Simulation summary

crystal  symmetry  theory  energy of formation [eV/atom]
Cs7SbTe  F-43m  r2SCAN+rVV10  -0.47
Ba2NiO5Tl  Imma  r2SCAN+U  -1.85
Ba2AlSi3  R32  r2SCAN  -0.40
LiAgGa2Te4  I-4  r2SCAN+rVV10  -0.51